{"formula": "cubic Sr2TiRuO6", "sg": "No. 225", "case": "neutral vacant Ru site (Va_{Ru}), 40-atom cell", "xc": "r2SCAN+D3(BJ)-ATM", "density of states within about 0.4 eV of the Fermi level [states/eV per atom]": 0.180, "spin polarisation near the Fermi level [%]": 65.80, "net spin moment of the cell [μB]": 7.957, "largest spin moment on one atom [μB]": 1.646}
{"formula": "orthorhombic LaAl", "sg": "No. 63", "case": "Cd-for-Al substitution (Cd_{Al}) (4-fold site), 25% Cd", "xc": "LDA", "density of states within about 0.4 eV of the Fermi level [states/eV per atom]": 0.757}
{"formula": "MgAu8Ga2", "sg": "P-1", "xc": "HSE06", "remark": "doubtful", "density of states within about 0.4 eV of the Fermi level [states/eV per atom]": 0.206}
{"formula": "monoclinic Mg4Ni2PdCu", "sg": "No. 12", "xc": "HSE06", "density of states within about 0.4 eV of the Fermi level [states/eV per atom]": 0.360}
{"formula": "monoclinic Ag2ZnAlTe4", "sg": "No. 5", "xc": "r2SCAN+D4", "density of states within about 0.4 eV of the Fermi level [states/eV per atom]": 0.508}
{"formula": "PtSSe", "sg": "P-3m1", "case": "neutral Se vacancy, 24-atom cell", "xc": "r2SCAN+D3(BJ)", "density of states within about 0.4 eV of the Fermi level [states/eV per atom]": 0.228}
{"formula": "L12 NbRh3", "case": "Pd-for-Rh substitution (Pd_{Rh}), 16.7% Pd", "xc": "revTPSS", "density of states within about 0.4 eV of the Fermi level [states/eV per atom]": 0.635}
{"formula": "TiVMo2N4", "sg": "P-6m2", "xc": "rev-vdW-DF2", "density of states within about 0.4 eV of the Fermi level [states/eV per atom]": 0.408}
{"formula": "Sr4Mg3Al", "sg": "P4/mmm", "case": "neutral Mg vacancy (14-fold site), 32-atom cell", "xc": "HSE06", "density of states within about 0.4 eV of the Fermi level [states/eV per atom]": 0.674}
{"formula": "rock-salt indium monotelluride", "case": "S-for-Te substitution (S_{Te}), 1 in 16", "xc": "PBEsol", "density of states within about 0.4 eV of the Fermi level [states/eV per atom]": 0.430}
{"formula": "trigonal HfTi3Al2C2", "sg": "No. 156", "case": "Nb-for-Ti substitution (Nb_{Ti}) (site 3 of 3), 1 in 12", "xc": "rev-vdW-DF2", "density of states within about 0.4 eV of the Fermi level [states/eV per atom]": 0.380}
{"formula": "hexagonal NbMo3C2N2", "sg": "No. 187", "case": "neutral vacant Mo site (Va_{Mo}) (next to 3 C and 3 N), 32-atom cell", "xc": "HSE06", "density of states within about 0.4 eV of the Fermi level [states/eV per atom]": 0.233}
{"formula": "monoclinic Nb2Te", "sg": "No. 12", "case": "S-for-Te substitution (S_{Te}) (site 2 of 2), 1 in 12", "xc": "HSEsol", "density of states within about 0.4 eV of the Fermi level [states/eV per atom]": 0.445}
{"formula": "trigonal Ti2TaRu6Al3", "sg": "No. 164", "xc": "HSE06", "density of states within about 0.4 eV of the Fermi level [states/eV per atom]": 0.545}
{"formula": "rhombohedral Ta2CrRu3", "sg": "No. 166", "xc": "mBEEF", "density of states within about 0.4 eV of the Fermi level [states/eV per atom]": 0.983}
{"formula": "Ta5Nb4Pd", "sg": "P4/mmm", "case": "neutral Pd-on-Nb antisite (8-fold site), 40-atom cell", "xc": "PBEsol", "density of states within about 0.4 eV of the Fermi level [states/eV per atom]": 0.987}